Calculated properties

formula & symmetry & system & functional & M$_{tot}$ per cell [μB] & maximum site-projected spin moment [μB] \\
\hline
ilmenite zinc tin trioxide & - & Co incorporated on the Sn sublattice, 1 of 8 replaced & GGA-PBEsol & 1 & 0.727 \\
indium mononitride (InN) & F$\bar{4}$3m & Na incorporated on the In sublattice, 1 of 16 replaced & LDA & 0.000 & 0.000 \\